Computed values

compound	space group	method	remark	formation energy [eV per atom]
tetragonal TiZrCa2O6	I4/m	optB86b-vdW	doubtful: it includes the strain energy of another functional's geometry	-3.45
LiInI4	P-3m1	PBE+D3(BJ)	-	-0.86
CdCoO2	Pmc21	PBEsol	-	-0.80
tetragonal ordered GeTe0.5S0.5	P4/mmm	rev-vdW-DF2	-	-0.17